DFT results

Q: What does r²SCAN give for Fe5Ir7 in Cmmm, orthorhombic?
A: The heat of formation is -0.06 eV per atom.

Task: estimate the r2SCAN+D4 result for tetradymite (Bi2Te2S) in R-3m.
Answer: magnetization M 0.00 μB/atom

Q: What does Boltzmann equation in r2SCAN+U give for NiSeO4 in Cmcm, orthorhombic?
A: The relative coherence contribution to the lattice thermal conductivity at 300 K (r2SCAN+U) is 2.25 % and the mode-averaged phonon linewidth normalized by frequency at 300 K in r2SCAN with a Hubbard U correction is 1.6 %.

Q: What does GGA-PBEsol give for Zr4NiZn in I422?
A: The room-temperature resistivity is 125.1 μΩ cm.